Calculated properties

r2SCAN molecular dynamics predicts that the Si primary knock-on atom (PKA) in Si3N4 (β-Si3N4 structure, PKA coordinated by 4 N, 182-atom supercell, 0 K, recoil direction ~3° from [10-10] and 51° from the direction to a bonded neighbor, impact parameter 1.1 Å with the Si atom 2.8 Å ahead, single trajectory at a PKA energy of 35.7 eV) has a distance of the struck atom from its site (at 37.35 fs) of 2.97 Å, a distance of the struck atom from its site (at 57.41 fs) of 3.25 Å, a distance of the struck atom from its site (at 83.81 fs) of 3.28 Å, a distance of the struck atom from its site (at 125.07 fs) of 2.96 Å and a distance of the struck atom from its site (at 185.96 fs) of 2.71 Å.